P-3m1 HfTe2(0001) on R-3 ZnTiO3(0001) was studied in r2SCAN+rVV10, where its minimum atom–atom distance between film and substrate equals 2.89 Å and its interface dipole (ID) equals -0.569 eV. the interface between Pb(111) and SiO$_{2}$(110) (rutile type) was studied in r2SCAN+rVV10 with HSE06 band edges, where its n-type Schottky barrier equals 2.38 eV. NiAl(110) [Pm$\bar{3}$m] grown on Co$_{2}$FeAl(110) [Fm$\bar{3}$m] was studied in r2SCAN+rVV10, where its work of interfacial separation equals 4.65 J m⁻², its minimum atom–atom distance between film and substrate equals 2.42 Å and its Φ(NiAl) − Φ(Co$_{2}$FeAl) equals -0.00774 eV. Within r2SCAN+rVV10 with HSE06 band edges, Ge(110) [Fd$\bar{3}$m] covered by AgCl(110) [Fm$\bar{3}$m], fit 3 is found to have a ΔE$_{v}$ (AgCl relative to Ge) of -1.77 eV and a ΔE$_{c}$ (AgCl relative to Ge) of -0.0810 eV. Within r2SCAN+rVV10, Ti$_{2}$AlC(0001) [P6$_{3}$/mmc] grown on SiC(111)B [F$\bar{4}$3m] (remark: this method failed a lab check: work of separation) is found to have a work of interfacial separation of 6.46 J m⁻². AlGaN$_{2}$(010) [Pmc2$_{1}$] [wurtzite (10-10)] covered by LiCl(100) [Fm$\bar{3}$m] was studied in r2SCAN+rVV10 with HSE06 band edges, where its ΔE$_{v}$ (LiCl relative to AlGaN$_{2}$) equals -1.91 eV and its ΔE$_{c}$ (LiCl relative to AlGaN$_{2}$) equals 1.59 eV. the In/InAs(001) interface was studied in r2SCAN with HSE06 band edges (remark: this method failed a lab check: a barrier's change between two contacts on one III–V crystal; this method failed a lab check: a barrier's change between two nitrides or other such compounds on Si or Ge), where its n-type Schottky barrier equals -0.283 eV and its p-type Schottky barrier equals 0.532 eV. Ta$_{2}$NiBe$_{16}$ (R3m, No. 160) was studied in DFT (r2SCAN), where its mean atomic volume equals 8.8 Å³ per atom. Within r2SCAN+rVV10 with HSE06 band edges, P63/mmc BN(0001) on P63/m Si3N4(10-10) is found to have a ΔE$_{v}$ (BN relative to Si$_{3}$N$_{4}$) of -0.604 eV and a ΔE$_{c}$ (BN relative to Si$_{3}$N$_{4}$) of -0.877 eV. Within r2SCAN+rVV10, YGe$_{3}$(001) [Cmcm] grown on RbTmO$_{2}$(0001) [R$\bar{3}$m] is found to have a minimum atom–atom distance between film and substrate of 3.56 Å and an interface dipole (ID) of 2.53 eV. Within r2SCAN+rVV10, NbIr(110) [P4/mmm] grown on ZnS(10$\bar{1}$0) [P6$_{3}$mc] [4H polytype] (remark: this method failed a lab check: work of separation) is found to have a work of interfacial separation of 1.99 J m⁻². Si(110) [Fd$\bar{3}$m] grown on SrCN$_{2}$(01$\bar{1}$2) [R$\bar{3}$m] was studied in r2SCAN+rVV10, where its work of interfacial separation equals 1.15 J m⁻², its minimum atom–atom distance between film and substrate equals 1.96 Å and its interface dipole (ID) equals 3.63 eV. NiAl(110) [Pm$\bar{3}$m] grown on Sr$_{4}$As$_{2}$O(001) [I4/mmm] was studied in r2SCAN+rVV10 (remark: this method failed a lab check: work of separation), where its work of interfacial separation equals 0.952 J m⁻². Within r2SCAN+rVV10, P6/mmm SrAg5(0001) on R-3c NaNO3(0001) (remark: this method failed a lab check: work of separation) is found to have a work of interfacial separation of 0.619 J m⁻². Within r2SCAN+rVV10 with HSE06 band edges, HfO$_{2}$(001) [Pbca] covered by BaHCl(001) [P4/nmm] is found to have a ΔE$_{v}$ (BaHCl relative to HfO$_{2}$) of 1.85 eV and a ΔE$_{c}$ (BaHCl relative to HfO$_{2}$) of 0.270 eV. TaTe$_{2}$(20$\bar{1}$) [C2/m] grown on SnO$_{2}$(100) [P4$_{2}$/mnm] was studied in r2SCAN+rVV10 (remark: this method failed a lab check: work of separation), where its work of interfacial separation equals 0.403 J m⁻². Within r2SCAN+rVV10, MoO$_{2}$(101) [P4$_{2}$/mnm] grown on TaB(111) [Cmcm] is found to have a work of interfacial separation of 3.56 J m⁻² and a minimum atom–atom distance between film and substrate of 1.50 Å. NbGe$_{2}$(0001) [P6$_{2}$22] grown on Pd$_{3}$Sn(111) [Pm$\bar{3}$m] was studied in r2SCAN+rVV10, where its work of interfacial separation equals 2.86 J m⁻², its minimum atom–atom distance between film and substrate equals 2.45 Å and its Φ(NbGe$_{2}$) − Φ(Pd$_{3}$Sn) equals -0.469 eV. Within r2SCAN+rVV10, LaAlO$_{3}$(100) [Pm$\bar{3}$m] grown on Cu$_{3}$NbS$_{4}$(100) [P$\bar{4}$3m] is found to have a work of interfacial separation of 1.21 J m⁻², a minimum atom–atom distance between film and substrate of 2.03 Å and an interface dipole (ID) of -1.88 eV. Within r2SCAN+rVV10, In(101) [I4/mmm] grown on Nb$_{5}$Si$_{3}$(101) [I4/mcm] is found to have a work of interfacial separation of 2.51 J m⁻², a minimum atom–atom distance between film and substrate of 2.80 Å and a Φ(In) − Φ(Nb$_{5}$Si$_{3}$) of 0.308 eV. SnS$_{2}$(0001) [P$\bar{3}$m1] covered by ZrO$_{2}$(111) [Fm$\bar{3}$m] was studied in r2SCAN+rVV10 with HSE06 band edges, where its ΔE$_{v}$ (ZrO$_{2}$ relative to SnS$_{2}$) equals 0.123 eV and its ΔE$_{c}$ (ZrO$_{2}$ relative to SnS$_{2}$) equals 2.84 eV. P-62m CaP(10-10) on Fd-3m Si(100) was studied in r2SCAN+rVV10, where its minimum atom–atom distance between film and substrate equals 2.27 Å. Within r2SCAN+rVV10, InGaP$_{2}$(100) [P$\bar{4}$m2] [zincblende (110)] grown on CuInS$_{2}$(110) [I$\bar{4}$2d] is found to have a work of interfacial separation of 1.57 J m⁻², a minimum atom–atom distance between film and substrate of 2.23 Å and an interface dipole (ID) of -0.330 eV. Within r2SCAN+rVV10 with HSE06 band edges, Fm-3m TaN(100) on R-3m RbLuS2(10-14) (remark: this method failed a lab check: a barrier's change between two metals on one substrate) is found to have an n-type Schottky barrier of 0.908 eV and a p-type Schottky barrier of 2.32 eV. Within r2SCAN+rVV10 with HSE06 band edges, CoSi$_{2}$(111) [Fm$\bar{3}$m] on top of BaMg$_{2}$P$_{2}$(0001) [P$\bar{3}$m1] (remark: this method failed a lab check: a barrier's change between two metals on one substrate) is found to have an n-type Schottky barrier of 0.426 eV and a p-type Schottky barrier of 1.33 eV. Within r2SCAN+rVV10, ZnAs(010) [Pbca] grown on SrTiO$_{3}$(110) [Pm$\bar{3}$m] is found to have a work of interfacial separation of 0.450 J m⁻², a minimum atom–atom distance between film and substrate of 1.82 Å and an interface dipole (ID) of 0.0369 eV. Sn(101) [I4$_{1}$/amd] grown on Ca$_{2}$Sn(100) [Pnma] was studied in r2SCAN+rVV10, where its minimum atom–atom distance between film and substrate equals 2.93 Å and its interface dipole (ID) equals 1.61 eV. TiN(001) on Li2SiO3(100) (lithium metasilicate structure) was studied in r2SCAN+rVV10 with HSE06 band edges, where its n-type Schottky barrier equals 2.12 eV. Within r2SCAN+rVV10, HfO$_{2}$(001) [P4$_{2}$/nmc] grown on Ag$_{2}$BaGeS$_{4}$(001) [I$\bar{4}$2m] is found to have a work of interfacial separation of 0.534 J m⁻², a minimum atom–atom distance between film and substrate of 2.55 Å and an interface dipole (ID) of -0.0677 eV. the AgNbO$_{3}$–PbHf$_{0.5}$Ti$_{0.5}$O$_{3}$ heterointerface, (001) orientation, at the in-plane lattice constant of PbHf$_{0.75}$Ge$_{0.25}$O$_{3}$ was studied in a dielectric-dependent hybrid with spin–orbit coupling, where its ΔE$_{v}$ (AgNbO$_{3}$ relative to PbHf$_{0.5}$Ti$_{0.5}$O$_{3}$) equals -0.0113 eV, its computed band gap E$_{g}$ of AgNbO$_{3}$ equals 2.20 eV and its computed band gap E$_{g}$ of PbHf$_{0.5}$Ti$_{0.5}$O$_{3}$ equals 3.27 eV. TaGe$_{2}$(0001) [P6$_{2}$22] on top of Mg$_{4}$Nb$_{2}$O$_{9}$(0001) [P$\bar{3}$c1] was studied in r2SCAN+rVV10 with HSE06 band edges (remark: this method failed a lab check: a barrier's change between two metals on one substrate), where its n-type Schottky barrier equals 1.16 eV and its p-type Schottky barrier equals 4.08 eV. Within r2SCAN+rVV10, Fm-3m TiN(100) on Cc Cu2GeS3(010) (remark: this method failed a lab check: work of separation) is found to have a work of interfacial separation of 1.22 J m⁻².